Calculations on the Mössbauer hyperfine parameters of 197Au in Cu3Au2Be2 intermetallic (C2/m, No. 12) with r²SCAN yield a nuclear quadrupole splitting of Au of -2.03 mm/s, an Au-site Vzz of -18.6 ×10²¹ V/m² and an asymmetry parameter η of the Au EFG tensor of 0.44.
With r²SCAN, we obtain for the Mössbauer hyperfine parameters of 197Au in strontium gold aluminum silicide (Sr3AuAl3Si2) (P-62m, No. 189) a nuclear quadrupole splitting of Au of 0.15 mm/s, an Au-site Vzz of 1.44 ×10²¹ V/m² and an asymmetry parameter η of the Au EFG tensor of 0.00.
With r²SCAN, we obtain for the 197Au Mössbauer spectrum of La6Ag3Au (P21/m) a nuclear quadrupole splitting of Au of 1.71 mm/s, an Au-site Vzz of 14.2 ×10²¹ V/m² and an asymmetry parameter η of the Au EFG tensor of 0.91.
With r2SCAN+rVV10, we obtain for the Mössbauer hyperfine parameters of 197Au in cesium gadolinium gold telluride (CsGdAuTe3) (Cmcm, No. 63) a nuclear quadrupole splitting of Au of -1.03 mm/s, an Au-site Vzz of -9.02 ×10²¹ V/m² and an asymmetry parameter η of the Au EFG tensor of 0.67.
Calculations on the Mössbauer hyperfine parameters of 193Ir in lanthanum iridium tin germanide (La4Ir2Sn3Ge2) (C2/m, No. 12) with r²SCAN yield a nuclear quadrupole splitting of Ir of 2.67 mm/s, an Ir-site Vzz of 17.0 ×10²¹ V/m² and an asymmetry parameter η of the Ir EFG tensor of 0.37.
With r²SCAN, we obtain for the Mössbauer hyperfine parameters of 193Ir in manganese chromium iridium oxide (MnCr2IrO8) (Cmmm, No. 65) a nuclear quadrupole splitting of Ir of 2.39 mm/s, an Ir-site Vzz of 14.8 ×10²¹ V/m² and an asymmetry parameter η of the Ir EFG tensor of 0.52.
With r²SCAN, we obtain for the Mössbauer hyperfine parameters of 197Au in CeAu4Cd2 intermetallic (I4/mmm, No. 139) a nuclear quadrupole splitting of Au of 1.09 mm/s, an Au-site Vzz of 10.2 ×10²¹ V/m² and an asymmetry parameter η of the Au EFG tensor of 0.14.
Calculations on the Mössbauer hyperfine parameters of 197Au in NiCu2Au intermetallic (I4/mmm, No. 139) with r²SCAN yield a nuclear quadrupole splitting of Au of 0.58 mm/s, an Au-site Vzz of 5.48 ×10²¹ V/m² and an asymmetry parameter η of the Au EFG tensor of 0.00.
Calculations on the Mössbauer hyperfine parameters of 193Ir in TiMnIrAl intermetallic (I-4m2, No. 119) with r²SCAN yield a nuclear quadrupole splitting of Ir of -0.14 mm/s, an Ir-site Vzz of -0.91 ×10²¹ V/m² and an asymmetry parameter η of the Ir EFG tensor of 0.00.
Calculations on the Mössbauer hyperfine parameters of 197Au in V2AuAl intermetallic (P4/mmm, No. 123) with r²SCAN yield a nuclear quadrupole splitting of Au of -3.28 mm/s, an Au-site Vzz of -30.9 ×10²¹ V/m² and an asymmetry parameter η of the Au EFG tensor of 0.00.
Calculations on the 197Au Mössbauer spectrum of AgAu2Cd4 (R-3m) with r²SCAN yield a nuclear quadrupole splitting of Au of 0.07 mm/s, an Au-site Vzz of 0.69 ×10²¹ V/m² and an asymmetry parameter η of the Au EFG tensor of 0.00.
Calculations on the Mössbauer hyperfine parameters of 193Ir in La8RuRhIr2 intermetallic (P2/m, No. 10) with r²SCAN yield a nuclear quadrupole splitting of Ir of 2.04 mm/s, an Ir-site Vzz of 12.2 ×10²¹ V/m² and an asymmetry parameter η of the Ir EFG tensor of 0.72.
With r²SCAN, we obtain for the Mössbauer hyperfine parameters of 193Ir in hafnium iridium arsenide (Hf4IrAs) (P4/mcc, No. 124) a nuclear quadrupole splitting of Ir of -3.22 mm/s, an Ir-site Vzz of -20.9 ×10²¹ V/m² and an asymmetry parameter η of the Ir EFG tensor of 0.00.
With r²SCAN, we obtain for the Mössbauer hyperfine parameters of 197Au in gold gallium sulfide (AuGaS2) (Fdd2, No. 43) a nuclear quadrupole splitting of Au of -4.72 mm/s, an Au-site Vzz of -44.3 ×10²¹ V/m² and an asymmetry parameter η of the Au EFG tensor of 0.14.
With r²SCAN, we obtain for the Mössbauer hyperfine parameters of 197Au in AgAu2 intermetallic (Immm, No. 71) a nuclear quadrupole splitting of Au of -0.28 mm/s, an Au-site Vzz of -2.53 ×10²¹ V/m² and an asymmetry parameter η of the Au EFG tensor of 0.57.
With r²SCAN, we obtain for the Mössbauer hyperfine parameters of 197Au in palladium gold fluoride (Pd2AuF8) (C2/m, No. 12) a nuclear quadrupole splitting of Au of -2.59 mm/s, an Au-site Vzz of -24.4 ×10²¹ V/m² and an asymmetry parameter η of the Au EFG tensor of 0.04.
Calculations on the Mössbauer hyperfine parameters of 197Au in Rh4AuIn5 intermetallic (P4/mmm, No. 123) with r²SCAN yield a nuclear quadrupole splitting of Au of 0.72 mm/s, an Au-site Vzz of 6.78 ×10²¹ V/m² and an asymmetry parameter η of the Au EFG tensor of 0.00.
Calculations on the Mössbauer hyperfine parameters of 193Ir in iridium sulfide (IrS2) (P-1, No. 2) with r2SCAN+rVV10 yield a nuclear quadrupole splitting of Ir of -3.64 mm/s, an Ir-site Vzz of -23.3 ×10²¹ V/m² and an asymmetry parameter η of the Ir EFG tensor of 0.29.
With r²SCAN, we obtain for the Mössbauer hyperfine parameters of 197Au in SrAu2In5 intermetallic (Immm, No. 71) a nuclear quadrupole splitting of Au of -0.89 mm/s, an Au-site Vzz of -7.78 ×10²¹ V/m² and an asymmetry parameter η of the Au EFG tensor of 0.73.
With r²SCAN, we obtain for the Mössbauer hyperfine parameters of 197Au in copper gold sulfide (Cu3AuS2) (R-3m, No. 166) a nuclear quadrupole splitting of Au of -5.29 mm/s, an Au-site Vzz of -49.9 ×10²¹ V/m² and an asymmetry parameter η of the Au EFG tensor of 0.00.
Calculations on the Mössbauer hyperfine parameters of 193Ir in La2IrPt intermetallic (P-3m1, No. 164) with r²SCAN yield a nuclear quadrupole splitting of Ir of -6.18 mm/s, an Ir-site Vzz of -40.1 ×10²¹ V/m² and an asymmetry parameter η of the Ir EFG tensor of 0.00.
Calculations on the Mössbauer hyperfine parameters of 193Ir in La2RuIrP2O2 (P-4m2, No. 115) with r²SCAN yield a nuclear quadrupole splitting of Ir of 2.20 mm/s, an Ir-site Vzz of 14.3 ×10²¹ V/m² and an asymmetry parameter η of the Ir EFG tensor of 0.00.
Calculations on the 197Au Mössbauer spectrum of Ag5Au2Al (Pbam) with r²SCAN yield a nuclear quadrupole splitting of Au of -0.68 mm/s, an Au-site Vzz of -6.38 ×10²¹ V/m² and an asymmetry parameter η of the Au EFG tensor of 0.13.
Calculations on the Mössbauer hyperfine parameters of 197Au in Sc3Au2Al intermetallic (P4/mmm, No. 123) with r²SCAN yield a nuclear quadrupole splitting of Au of -0.49 mm/s, an Au-site Vzz of -4.61 ×10²¹ V/m² and an asymmetry parameter η of the Au EFG tensor of 0.00.
Calculations on the 197Au Mössbauer spectrum of Nb2RuAu (P4/mmm) with r²SCAN yield a nuclear quadrupole splitting of Au of -0.48 mm/s, an Au-site Vzz of -4.51 ×10²¹ V/m² and an asymmetry parameter η of the Au EFG tensor of 0.00.
Calculations on the Mössbauer hyperfine parameters of 193Ir in pyrochlore Lu2Ir2O7 with r²SCAN yield a nuclear quadrupole splitting of Ir of -1.46 mm/s, an Ir-site Vzz of -9.46 ×10²¹ V/m² and an asymmetry parameter η of the Ir EFG tensor of 0.00.
With r²SCAN, we obtain for the 197Au Mössbauer spectrum of Y3Ir2Au (P4/mmm) a nuclear quadrupole splitting of Au of 0.37 mm/s, an Au-site Vzz of 3.44 ×10²¹ V/m² and an asymmetry parameter η of the Au EFG tensor of 0.00.
With r2SCAN+rVV10, we obtain for the Mössbauer hyperfine parameters of 197Au in C12H16AuS8 (P1, No. 1) a nuclear quadrupole splitting of Au of 2.06 mm/s, an Au-site Vzz of 18.6 ×10²¹ V/m² and an asymmetry parameter η of the Au EFG tensor of 0.52.
Calculations on the Mössbauer hyperfine parameters of 193Ir in C15 GdIr2 with r²SCAN yield a nuclear quadrupole splitting of Ir of -3.50 mm/s, an Ir-site Vzz of -22.7 ×10²¹ V/m² and an asymmetry parameter η of the Ir EFG tensor of 0.00.
With r2SCAN+rVV10, we obtain for the Mössbauer hyperfine parameters of 197Au in yttrium gold telluride (Y5Au2Te2) (Cmce, No. 64) a nuclear quadrupole splitting of Au of 0.94 mm/s, an Au-site Vzz of 8.81 ×10²¹ V/m² and an asymmetry parameter η of the Au EFG tensor of 0.18.
With r²SCAN, we obtain for the Mössbauer hyperfine parameters of 197Au in Sc3Pt2AuIn3 intermetallic (P-62m, No. 189) a nuclear quadrupole splitting of Au of 2.44 mm/s, an Au-site Vzz of 23.0 ×10²¹ V/m² and an asymmetry parameter η of the Au EFG tensor of 0.00.
With r²SCAN, we obtain for the Mössbauer hyperfine parameters of 197Au in Zr2AuZn intermetallic (Amm2, No. 38) a nuclear quadrupole splitting of Au of 3.73 mm/s, an Au-site Vzz of 35.0 ×10²¹ V/m² and an asymmetry parameter η of the Au EFG tensor of 0.18.